DFT results

Al<sub>8</sub>MoTi<sub>3</sub> in Imm2
functional: r²SCAN
average DOS within approximately ±0.4 eV of the Fermi level: 0.517 states/eV per atom

Ge3SSeTe(11-20) slab in P3m1, d_slab = 9.9 Å
functional: GGA-PBEsol
surface energy γ: 0.3 J/m2

In<sub>2</sub>SeS in R3m
functional: r²SCAN+D3(BJ)
directionally averaged hole effective mass (harmonic mean): 0.273 m₀

TiZrGe<sub>2</sub>O<sub>8</sub> in Immm
functional: DFT-LDA
formation energy referenced to the Cmmm phases of TiGeO<sub>4</sub> and ZrGeO<sub>4</sub>: 6.422 meV/atom

CdMg<sub>3</sub>, (111)-oriented slab, thickness ≈ 8 Å, Hg substituted for the outermost Cd
functional: DFT-LDA
calculated electronic band gap: 0.0 eV

tetragonal BiOI in P4/nmm, nanosheet, 3L
functional: PBE+D3(BJ)
VBM depth below vacuum: 6.3 eV

alpha-Bi<sub>2</sub>Se<sub>3</sub>, nanosheet, 1L nanosheet
functional: DFT-LDA
cleaving energy: 0.3 J/m2

Cd2SeS in P-4m2, neutral S-on-Se antisite (site 1 of 2), 24-atom cell, from the pure elements
functional: MACE-MPA-0 (machine-learned potential)
formation energy: 0.0 eV

Mg3CdZn2O6 in P3m1, Fe substituting for Zn (site 1 of 2), 1 in 6
functional: GGA-PBE
remark: doubtful: the moment doesn't fit the electron count, so bands are partly filled on this k-mesh
total spin moment per cell: 4.18 μ_B
largest local spin magnetic moment μ<sub>spin</sub>: 3.399 μ_B

15R-SiC, B<sub>C</sub> (site 2 of 5), 1 of 20 replaced
functional: SevenNet-0 (machine-learned potential)
substitution energy: 1.6 eV

ZrHfSi<sub>2</sub>O<sub>8</sub> in I-4m2, H<sub>i</sub><sup>×</sup>, 36 atoms per supercell, pure elements as reference
functional: GGA-PBEsol
remark: doubtful: it includes the strain energy of another functional's geometry
formation energy: 3.0 eV

Si2N2O in Cmc21, (010) surface, 8.2 Å film
functional: GGA-PBE
electron affinity (EA): 3.1 eV

SrBaGe<sub>2</sub>O<sub>6</sub> in P4/mmm, Sr<sub>Ba</sub><sup>×</sup>, 40 atoms per supercell, pure elements as reference
functional: GGA-PBE
remark: doubtful: it includes the strain energy of another functional's geometry
formation energy: -0.6 eV

Ti<sub>3</sub>ZrN<sub>4</sub> in Pm-3m, Pb<sub>Zr</sub>, 1 of 4 replaced
functional: rev-vdW-DF2
average DOS within approximately ±0.4 eV of the Fermi level: 0.417 states/eV per atom

MnSe in R-3m, Cl<sub>Se</sub>, 1 of 14 replaced
functional: MACE-MPA-0 (machine-learned potential)
substitution energy: 0.0 eV

anhydrite (CaSO<sub>4</sub>) in Cmcm, (001) surface plane, 10.5 Å thick
functional: r²SCAN+D3(BJ)
electron affinity (EA): 1.1 eV

AlBN2 in Cm, (010) surface, 5.4 Å film
functional: GGA-PBEsol
remark: doubtful: it includes the strain energy of another functional's geometry
surface energy γ: 1.8 J/m2

Co<sub>4</sub>Mo<sub>3</sub>VSi<sub>4</sub> in P-43m
functional: GGA-PBE
average volume per atom: 14 Å³/atom

In<sub>5</sub>PAs<sub>2</sub>Sb<sub>2</sub> in R3m
functional: GGA-PBE
remark: without LO-TO splitting
ω<sub>max</sub>(Γ): 286 cm-1

AlGa<sub>2</sub>AsN<sub>2</sub> in Pm
functional: r²SCAN+rVV10
remark: doubtful: the cells may differ in a second way, such as a distortion that only some of them made, so their differences needn't come from the stated change
average DOS within approximately ±0.4 eV of the Fermi level: 0.086 states/eV per atom

Sn<sub>3</sub>STe<sub>2</sub> in P-3m1
functional: MACE-MPA-0 (machine-learned potential)
average volume per atom: 30 Å³/atom

Si5C in I-4m2, (100) surface, 3.6 Å film, hydrogen-capped
functional: GGA-PBE
electron affinity (EA): 3.4 eV

MAX-phase AlTi<sub>2</sub>N, O<sub>N</sub>, 1 of 8 replaced
functional: GGA-PBEsol
substitution energy: -1.1 eV

Pb3SSeTe(11-20) slab in P3m1, d_slab = 10.9 Å
functional: GGA-PBE
remark: doubtful: it includes the strain energy of another functional's geometry
surface energy γ: 0.4 J/m2